single layer of NbOI<sub>2</sub>-type HfOI<sub>2</sub>, polar initial guess, then relaxed by DFT-LDA (remark: the same calculation in r2SCAN+rVV10 missed its lab check; it has no polar well) => polar displacement of the metals along the metal-oxygen chain axis 0.000 angstrom